Calculated properties

Within HSE06 + one-dimensional multiphonon theory, Fe at an interstitial site in monoclinic hafnium oxide [P2₁/c] (total magnetic moment 3 μB for q = +1 and 2 μB for q = 0) (remark: a lower electronic state was found; the carrier changes its orbital on the way; a real capture probably passes through an excited state; one vibration describes it poorly; from an extrapolated curve; near or past the s-wave limit, so it only shows fast capture; such values missed their lab check badly, and real capture can be far faster) is found to have a direct nonradiative multiphonon electron capture cross section at room temperature, initial charge state +1 of 5.3e-14 cm², a direct nonradiative multiphonon electron capture cross section at T = 150 K, initial charge state +1 of 7.7e-14 cm², a direct nonradiative multiphonon electron capture cross section at T = 450 K, initial charge state +1 of 4e-14 cm², an electron capture coefficient Cn at room temperature by direct multiphonon capture, initial charge state +1 of 4.9e-07 cm³/s and a local Arrhenius activation energy of the electron-capture cross-section σn at about 300 K, trap charge +1 before capture of -0.02 eV.
Within DD-r²SCAN, Al on Si's site next to interstitial H in alpha-quartz SiO2 [P3221] (net spin 1 μB at charge -1 and 0 μB at charge -2) (remark: one charge is never the lowest (negative U); the pair isn't bound at some charges; such values missed their lab check) is found to have a ΔE_rel at q = -1, initial geometry q = -2 of 2.83 eV and a ΔE_rel at q = -2, initial geometry q = -1 of 2.64 eV.